aqueous [Cd(C2HO4)(H2O)5]⁺ (octahedral, singlet, ligand bound by 1 carboxyl O, protonated at carboxyl O; ligand, in any protonation state: oxalate) was studied in ωB97M-V/SMD//B3LYP-D4 with no outer waters, where its Wiberg index of the cadmium–carboxyl oxygen bond equals 0.12, its minimum Cd–water Wiberg bond order equals 0.10 and its greatest Cd–Ow Wiberg index among the water ligands equals 0.12.